{"compound": "Mg5Bi", "space_group": "Pmmn", "method": "r2SCAN", "unscreened Drude plasma energy [eV]": 5.41, "smallest principal Drude plasma energy ħω_p [eV]": 4.97, "lowest bulk plasmon energy [eV]": 11.75, "plasmonic figure of merit −ε′/ε″ at 633 nm": 1.1, "absorptance averaged over the solar spectrum in the opaque limit [%]": 20, "visible transmittance T_vis at a film thickness of 10 nm [%]": 19}
{"compound": "Y4CuGe8", "space_group": "Pmm2", "method": "r2SCAN", "unscreened Drude plasma energy [eV]": 4.31, "smallest principal Drude plasma energy ħω_p [eV]": 1.57, "lowest bulk plasmon energy [eV]": 15.50, "plasmonic figure of merit −ε′/ε″ at 633 nm": 0.08, "absorptance averaged over the solar spectrum in the opaque limit [%]": 42, "visible transmittance T_vis at a film thickness of 10 nm [%]": 26}
{"compound": "Y2RuIrGa4", "space_group": "Amm2, no. 38", "method": "r2SCAN", "unscreened Drude plasma energy [eV]": 4.20, "smallest principal Drude plasma energy ħω_p [eV]": 3.48, "lowest bulk plasmon energy [eV]": 16.00, "absorptance averaged over the solar spectrum in the opaque limit [%]": 42, "visible transmittance T_vis at a film thickness of 10 nm [%]": 30, "spectral extent of optical hyperbolicity [eV]": 0.00}
{"compound": "SrZnAl3", "space_group": "I-4m2, no. 119", "method": "r2SCAN", "unscreened Drude plasma energy [eV]": 4.59, "smallest principal Drude plasma energy ħω_p [eV]": 2.98, "lowest bulk plasmon energy [eV]": 12.56, "absorptance averaged over the solar spectrum in the opaque limit [%]": 41, "visible transmittance T_vis at a film thickness of 10 nm [%]": 17, "spectral extent of optical hyperbolicity [eV]": 0.00}
{"compound": "CaPd2B", "space_group": "P6222, no. 180", "method": "r2SCAN", "unscreened Drude plasma energy [eV]": 3.34, "smallest principal Drude plasma energy ħω_p [eV]": 2.96, "lowest bulk plasmon energy [eV]": 10.92, "plasmonic figure of merit −ε′/ε″ at 633 nm": 0.45, "absorptance averaged over the solar spectrum in the opaque limit [%]": 42, "visible transmittance T_vis at a film thickness of 10 nm [%]": 38}
{"compound": "K8PaO6", "space_group": "R-3, no. 148", "method": "r²SCAN+rVV10", "unscreened Drude plasma energy [eV]": 1.47, "smallest principal Drude plasma energy ħω_p [eV]": 0.06, "lowest bulk plasmon energy [eV]": 1.07, "interband transition threshold [eV]": 4.73, "extent of the optically clear region above the plasmon energy [eV]": 3.66, "absorptance averaged over the solar spectrum in the opaque limit [%]": 86}
{"compound": "ZrFeIr4Zn2", "space_group": "P4/mmm", "method": "r2SCAN", "unscreened Drude plasma energy [eV]": 3.61, "smallest principal Drude plasma energy ħω_p [eV]": 3.49, "lowest bulk plasmon energy [eV]": 14.50, "absorptance averaged over the solar spectrum in the opaque limit [%]": 45, "visible transmittance T_vis at a film thickness of 10 nm [%]": 16, "spectral extent of optical hyperbolicity [eV]": 0.00}
{"compound": "Mg6Zn5Al", "space_group": "Cmmm", "method": "r2SCAN", "unscreened Drude plasma energy [eV]": 7.98, "smallest principal Drude plasma energy ħω_p [eV]": 7.64, "lowest bulk plasmon energy [eV]": 12.10, "plasmonic figure of merit −ε′/ε″ at 633 nm": 1.4, "absorptance averaged over the solar spectrum in the opaque limit [%]": 14, "visible transmittance T_vis at a film thickness of 10 nm [%]": 17}
{"compound": "Fe6NiGaN2", "space_group": "Fm-3m", "method": "r2SCAN", "unscreened Drude plasma energy [eV]": 3.12, "lowest bulk plasmon energy [eV]": 14.22, "absorptance averaged over the solar spectrum in the opaque limit [%]": 47, "visible transmittance T_vis at a film thickness of 10 nm [%]": 29, "⟨ε2^inter⟩ (800–2500 nm)": 31}
{"compound": "LaMgCdGe2", "space_group": "I-4m2, no. 119", "method": "r2SCAN", "unscreened Drude plasma energy [eV]": 4.77, "smallest principal Drude plasma energy ħω_p [eV]": 3.70, "lowest bulk plasmon energy [eV]": 13.16, "absorptance averaged over the solar spectrum in the opaque limit [%]": 44, "visible transmittance T_vis at a film thickness of 10 nm [%]": 24, "spectral extent of optical hyperbolicity [eV]": 0.04}
{"compound": "Pt6GaSn", "space_group": "P4/mmm", "method": "r2SCAN", "unscreened Drude plasma energy [eV]": 2.74, "smallest principal Drude plasma energy ħω_p [eV]": 2.67, "absorptance averaged over the solar spectrum in the opaque limit [%]": 41, "visible transmittance T_vis at a film thickness of 10 nm [%]": 10, "⟨ε2^inter⟩ (800–2500 nm)": 23}
{"compound": "Rh2PdPt", "space_group": "P4mm, no. 99", "method": "r2SCAN", "unscreened Drude plasma energy [eV]": 6.72, "smallest principal Drude plasma energy ħω_p [eV]": 6.06, "lowest bulk plasmon energy [eV]": 8.39, "plasmonic figure of merit −ε′/ε″ at 633 nm": 1.1, "absorptance averaged over the solar spectrum in the opaque limit [%]": 18, "visible transmittance T_vis at a film thickness of 10 nm [%]": 13}
{"compound": "TbAg2In", "space_group": "Fm-3m", "method": "r2SCAN", "unscreened Drude plasma energy [eV]": 4.87, "lowest bulk plasmon energy [eV]": 11.78, "absorptance averaged over the solar spectrum in the opaque limit [%]": 44, "visible transmittance T_vis at a film thickness of 10 nm [%]": 24, "⟨ε2^inter⟩ (800–2500 nm)": 20}
{"compound": "La3CuGa3Ge2", "space_group": "P-62m, no. 189", "method": "r2SCAN", "unscreened Drude plasma energy [eV]": 2.84, "smallest principal Drude plasma energy ħω_p [eV]": 2.76, "lowest bulk plasmon energy [eV]": 13.57, "absorptance averaged over the solar spectrum in the opaque limit [%]": 41, "visible transmittance T_vis at a film thickness of 10 nm [%]": 16, "spectral extent of optical hyperbolicity [eV]": 0.00}
{"compound": "MnFe2Co", "space_group": "I4/mmm, no. 139", "method": "r2SCAN", "unscreened Drude plasma energy [eV]": 4.76, "smallest principal Drude plasma energy ħω_p [eV]": 4.49, "lowest bulk plasmon energy [eV]": 11.20, "absorptance averaged over the solar spectrum in the opaque limit [%]": 41, "visible transmittance T_vis at a film thickness of 10 nm [%]": 14, "spectral extent of optical hyperbolicity [eV]": 0.00}
{"compound": "Ta2V3Mn", "space_group": "R-3m, no. 166", "method": "r2SCAN", "unscreened Drude plasma energy [eV]": 3.92, "smallest principal Drude plasma energy ħω_p [eV]": 3.73, "lowest bulk plasmon energy [eV]": 21.51, "absorptance averaged over the solar spectrum in the opaque limit [%]": 39, "visible transmittance T_vis at a film thickness of 10 nm [%]": 10, "spectral extent of optical hyperbolicity [eV]": 0.00}
{"compound": "TaRhPt2", "space_group": "P4/mmm, no. 123", "method": "r2SCAN", "unscreened Drude plasma energy [eV]": 2.82, "smallest principal Drude plasma energy ħω_p [eV]": 2.65, "lowest bulk plasmon energy [eV]": 13.90, "absorptance averaged over the solar spectrum in the opaque limit [%]": 43, "visible transmittance T_vis at a film thickness of 10 nm [%]": 10, "spectral extent of optical hyperbolicity [eV]": 0.00}
{"compound": "Y2FeGa", "space_group": "P4/mmm, no. 123", "method": "r2SCAN", "unscreened Drude plasma energy [eV]": 3.43, "smallest principal Drude plasma energy ħω_p [eV]": 1.79, "lowest bulk plasmon energy [eV]": 13.46, "absorptance averaged over the solar spectrum in the opaque limit [%]": 47, "visible transmittance T_vis at a film thickness of 10 nm [%]": 23, "spectral extent of optical hyperbolicity [eV]": 0.00}
{"compound": "Hf2Mn3Ge", "space_group": "R-3m, no. 166", "method": "r2SCAN", "unscreened Drude plasma energy [eV]": 3.13, "lowest bulk plasmon energy [eV]": 18.34, "plasmonic figure of merit −ε′/ε″ at 633 nm": 0.05, "absorptance averaged over the solar spectrum in the opaque limit [%]": 44, "visible transmittance T_vis at a film thickness of 10 nm [%]": 25, "⟨ε2^inter⟩ (800–2500 nm)": 38}
{"compound": "LaMgRuIn3", "space_group": "Pmma, no. 51", "method": "r2SCAN", "unscreened Drude plasma energy [eV]": 3.86, "smallest principal Drude plasma energy ħω_p [eV]": 3.23, "lowest bulk plasmon energy [eV]": 12.96, "absorptance averaged over the solar spectrum in the opaque limit [%]": 45, "visible transmittance T_vis at a film thickness of 10 nm [%]": 20, "spectral extent of optical hyperbolicity [eV]": 0.00}
{"compound": "Sr3Cu2Sn7", "space_group": "Cmmm", "method": "r2SCAN", "unscreened Drude plasma energy [eV]": 3.77, "smallest principal Drude plasma energy ħω_p [eV]": 2.56, "lowest bulk plasmon energy [eV]": 12.19, "plasmonic figure of merit −ε′/ε″ at 633 nm": 0.43, "absorptance averaged over the solar spectrum in the opaque limit [%]": 34, "visible transmittance T_vis at a film thickness of 10 nm [%]": 27}
{"compound": "MoPt3", "space_group": "Pmmn, no. 59", "method": "r2SCAN", "unscreened Drude plasma energy [eV]": 3.90, "smallest principal Drude plasma energy ħω_p [eV]": 2.02, "absorptance averaged over the solar spectrum in the opaque limit [%]": 34, "visible transmittance T_vis at a film thickness of 10 nm [%]": 8, "spectral extent of optical hyperbolicity [eV]": 0.01, "⟨ε2^inter⟩ (800–2500 nm)": 55}
{"compound": "Mg3Au2Ga3", "space_group": "Cmcm, no. 63", "method": "r2SCAN", "unscreened Drude plasma energy [eV]": 5.34, "smallest principal Drude plasma energy ħω_p [eV]": 4.14, "lowest bulk plasmon energy [eV]": 13.10, "plasmonic figure of merit −ε′/ε″ at 633 nm": 0.60, "absorptance averaged over the solar spectrum in the opaque limit [%]": 28, "visible transmittance T_vis at a film thickness of 10 nm [%]": 22}
{"compound": "CuAg2", "space_group": "I4/mmm", "method": "r2SCAN", "unscreened Drude plasma energy [eV]": 8.78, "smallest principal Drude plasma energy ħω_p [eV]": 8.64, "plasmonic figure of merit −ε′/ε″ at 633 nm": 4.7, "absorptance averaged over the solar spectrum in the opaque limit [%]": 13, "visible transmittance T_vis at a film thickness of 10 nm [%]": 52, "spectral extent of optical hyperbolicity [eV]": 0.00}